## MgVF₄ (#65)
r2SCAN+U results
root-mean-square displacement of Mg along one axis at 298 K: 0.081 Å
root-mean-square displacement of V along one axis at 298 K: 0.075 Å
root-mean-square displacement of F along one axis at 298 K: 0.101 Å

## Zn2AuGaTe4 (I-42m)
r2SCAN+rVV10 results
root-mean-square displacement of Zn along one axis at 298 K: 0.130 Å
root-mean-square displacement of Au along one axis at 298 K: 0.166 Å
root-mean-square displacement of Ga along one axis at 298 K: 0.113 Å
root-mean-square displacement of Te along one axis at 298 K: 0.111 Å

## SrHgO₂ (#166)
DFT (r2SCAN) results
root-mean-square displacement of Sr along one axis at 298 K: 0.109 Å
root-mean-square displacement of Hg along one axis at 298 K: 0.117 Å
root-mean-square displacement of O along one axis at 298 K: 0.122 Å

## Sr₂ZnZrS₅ (#36)
DFT (r2SCAN) results
root-mean-square displacement of Sr along one axis at 298 K: 0.110 Å
root-mean-square displacement of Zn along one axis at 298 K: 0.122 Å
root-mean-square displacement of Zr along one axis at 298 K: 0.096 Å
root-mean-square displacement of S along one axis at 298 K: 0.095 Å

## CdZnS₂ (#26)
DFT (r2SCAN) results
root-mean-square displacement of Cd along one axis at 298 K: 0.120 Å
root-mean-square displacement of Zn along one axis at 298 K: 0.112 Å
root-mean-square displacement of S along one axis at 298 K: 0.102 Å

## Li₈SnO₆ (#148)
DFT (r2SCAN) results
root-mean-square displacement of Li along one axis at 298 K: 0.107 Å
root-mean-square displacement of Sn along one axis at 298 K: 0.058 Å
root-mean-square displacement of O along one axis at 298 K: 0.079 Å

## CsBrF (#139)
r2SCAN+rVV10 results
root-mean-square displacement of Cs along one axis at 298 K: 0.157 Å
root-mean-square displacement of Br along one axis at 298 K: 0.163 Å
root-mean-square displacement of F along one axis at 298 K: 0.170 Å

## LuMoO₄Cl (#2)
DFT (r2SCAN) results
root-mean-square displacement of Lu along one axis at 298 K: 0.083 Å
root-mean-square displacement of Mo along one axis at 298 K: 0.081 Å
root-mean-square displacement of O along one axis at 298 K: 0.116 Å
root-mean-square displacement of Cl along one axis at 298 K: 0.123 Å

## Ni3(PO4)2·8H2O (C2/m)
r2SCAN+U+rVV10 results
root-mean-square displacement of Ni along one axis at 298 K: 0.080 Å
root-mean-square displacement of H along one axis at 298 K: 0.157 Å
root-mean-square displacement of P along one axis at 298 K: 0.073 Å
root-mean-square displacement of O along one axis at 298 K: 0.098 Å

## CdZnSe₂ (#122)
r2SCAN+rVV10 results
root-mean-square displacement of Cd along one axis at 298 K: 0.133 Å
root-mean-square displacement of Zn along one axis at 298 K: 0.122 Å
root-mean-square displacement of Se along one axis at 298 K: 0.110 Å

## Na₃Ca₂BiO₆ (#70)
DFT (r2SCAN) results
root-mean-square displacement of Na along one axis at 298 K: 0.110 Å
root-mean-square displacement of Ca along one axis at 298 K: 0.077 Å
root-mean-square displacement of Bi along one axis at 298 K: 0.062 Å
root-mean-square displacement of O along one axis at 298 K: 0.082 Å

## KBO₂ (#167)
DFT (r2SCAN) results
root-mean-square displacement of K along one axis at 298 K: 0.130 Å
root-mean-square displacement of B along one axis at 298 K: 0.114 Å
root-mean-square displacement of O along one axis at 298 K: 0.132 Å

## SrMn(BO3)2 (R-3)
r2SCAN+U results
root-mean-square displacement of Sr along one axis at 298 K: 0.085 Å
root-mean-square displacement of Mn along one axis at 298 K: 0.060 Å
root-mean-square displacement of B along one axis at 298 K: 0.071 Å
root-mean-square displacement of O along one axis at 298 K: 0.083 Å

## Ba₄SeS₃ (#10)
r2SCAN+rVV10 results
root-mean-square displacement of Ba along one axis at 298 K: 0.100 Å
root-mean-square displacement of Se along one axis at 298 K: 0.106 Å
root-mean-square displacement of S along one axis at 298 K: 0.109 Å

## TiSnO₄ (#8)
DFT (r2SCAN) results
root-mean-square displacement of Ti along one axis at 298 K: 0.068 Å
root-mean-square displacement of Sn along one axis at 298 K: 0.057 Å
root-mean-square displacement of O along one axis at 298 K: 0.073 Å

## CuNi₃O₄ (#65)
r2SCAN+U results
root-mean-square displacement of Cu along one axis at 298 K: 0.067 Å
root-mean-square displacement of Ni along one axis at 298 K: 0.063 Å
root-mean-square displacement of O along one axis at 298 K: 0.072 Å

## majindeite (Mg₂Mo₃O₈)
r2SCAN+U results
root-mean-square displacement of Mg along one axis at 298 K: 0.069 Å
root-mean-square displacement of Mo along one axis at 298 K: 0.053 Å
root-mean-square displacement of O along one axis at 298 K: 0.069 Å

## K₂CuTaSe₄ (#70)
r2SCAN+rVV10 results
root-mean-square displacement of K along one axis at 298 K: 0.173 Å
root-mean-square displacement of Cu along one axis at 298 K: 0.150 Å
root-mean-square displacement of Ta along one axis at 298 K: 0.112 Å
root-mean-square displacement of Se along one axis at 298 K: 0.147 Å

## Nb₅Ge₃ (#140)
DFT (r2SCAN) results
root-mean-square displacement of Nb along one axis at 298 K: 0.060 Å
root-mean-square displacement of Ge along one axis at 298 K: 0.061 Å

## Zr₂ON₂ (#139)
DFT (r2SCAN) results
root-mean-square displacement of Zr along one axis at 298 K: 0.068 Å
root-mean-square displacement of O along one axis at 298 K: 0.127 Å
root-mean-square displacement of N along one axis at 298 K: 0.081 Å

## SrMg₂Bi₂ (#164)
r2SCAN+rVV10 results
root-mean-square displacement of Sr along one axis at 298 K: 0.113 Å
root-mean-square displacement of Mg along one axis at 298 K: 0.117 Å
root-mean-square displacement of Bi along one axis at 298 K: 0.102 Å

## Li₂Sn(OH)₆ (#14)
DFT (r2SCAN) results
root-mean-square displacement of Li along one axis at 298 K: 0.123 Å
root-mean-square displacement of Sn along one axis at 298 K: 0.083 Å
root-mean-square displacement of O along one axis at 298 K: 0.105 Å
root-mean-square displacement of H along one axis at 298 K: 0.158 Å

## MgHgSe₂ (#160)
r2SCAN+rVV10 results
root-mean-square displacement of Mg along one axis at 298 K: 0.142 Å
root-mean-square displacement of Hg along one axis at 298 K: 0.204 Å
root-mean-square displacement of Se along one axis at 298 K: 0.145 Å

## CrZrTaO₆ (#102)
r2SCAN+U results
root-mean-square displacement of Cr along one axis at 298 K: 0.056 Å
root-mean-square displacement of Zr along one axis at 298 K: 0.070 Å
root-mean-square displacement of Ta along one axis at 298 K: 0.061 Å
root-mean-square displacement of O along one axis at 298 K: 0.073 Å

## δ-CsPbI3 (Pnma)
r2SCAN+rVV10 results
root-mean-square displacement of Cs along one axis at 298 K: 0.177 Å
root-mean-square displacement of Pb along one axis at 298 K: 0.154 Å
root-mean-square displacement of I along one axis at 298 K: 0.162 Å

## CuGaGeTe4 (I-4)
r2SCAN+rVV10 results
root-mean-square displacement of Cu along one axis at 298 K: 0.127 Å
root-mean-square displacement of Ga along one axis at 298 K: 0.116 Å
root-mean-square displacement of Ge along one axis at 298 K: 0.105 Å
root-mean-square displacement of Te along one axis at 298 K: 0.110 Å

## Cu₂GaAlTe₄ (#82)
r2SCAN+rVV10 results
root-mean-square displacement of Cu along one axis at 298 K: 0.125 Å
root-mean-square displacement of Ga along one axis at 298 K: 0.107 Å
root-mean-square displacement of Al along one axis at 298 K: 0.106 Å
root-mean-square displacement of Te along one axis at 298 K: 0.100 Å

## Ba₂InBiO (#11)
r2SCAN+rVV10 results
root-mean-square displacement of Ba along one axis at 298 K: 0.115 Å
root-mean-square displacement of In along one axis at 298 K: 0.116 Å
root-mean-square displacement of Bi along one axis at 298 K: 0.115 Å
root-mean-square displacement of O along one axis at 298 K: 0.118 Å

## Co3MnSe4 (P-43m)
DFT (r2SCAN) results
root-mean-square displacement of Co along one axis at 298 K: 0.109 Å
root-mean-square displacement of Mn along one axis at 298 K: 0.096 Å
root-mean-square displacement of Se along one axis at 298 K: 0.104 Å

## Ag₆V₂O₅(AsO₄)₂ (#15)
DFT (r2SCAN) results
root-mean-square displacement of Ag along one axis at 298 K: 0.163 Å
root-mean-square displacement of V along one axis at 298 K: 0.103 Å
root-mean-square displacement of As along one axis at 298 K: 0.100 Å
root-mean-square displacement of O along one axis at 298 K: 0.128 Å

## half-Heusler ZrRhSb
DFT (r2SCAN) results
root-mean-square displacement of Zr along one axis at 298 K: 0.063 Å
root-mean-square displacement of Rh along one axis at 298 K: 0.065 Å
root-mean-square displacement of Sb along one axis at 298 K: 0.064 Å

## K₄ZnP₂ (#166)
r2SCAN+rVV10 results
root-mean-square displacement of K along one axis at 298 K: 0.174 Å
root-mean-square displacement of Zn along one axis at 298 K: 0.136 Å
root-mean-square displacement of P along one axis at 298 K: 0.147 Å